compound	symmetry	case	functional	remark	result	measured
intermetallic MnFe3	R-3m	+2.4% uniaxial deformation along [0001], cell otherwise fixed	MEAM (force field)	-	strain energy per atom 6.371 meV/atom; applied uniaxial stress (σ > 0 for tension) 6.917 GPa	-
calcium silver arsenide CaAgAs	P63mc	-	PBEsol	-	VRH shear modulus G 33.10 GPa; isotropic Young's modulus in the Voigt–Reuss–Hill (VRH) scheme 83.68 GPa; elastic tensor component C11 136.4 GPa; elastic tensor component C12 67.20 GPa; elastic tensor component C13 35.24 GPa; elastic tensor component C33 56.08 GPa	-
Ru2VO6	P-421m	-	LDA	doubtful: it includes the strain energy of another functional's geometry	energy relative to the ordered P42/mnm structure -28.11 meV/atom	-
tungsten aluminum oxide WAlO4	Cmmm	-0.75% (001) biaxial strain	r2SCAN	-	a-axis lattice constant 6.285 Å; unit-cell parameter b 6.586 Å; cell length c 2.842 Å; ρ 7.759 g cm⁻³; avg. NN distance r_NN 1.886 Å; minimum distance from W to its nearest neighbors 1.895 Å	unstrained WAlO4 (C2/m): density = 7.69 g/cm³ (single crystal)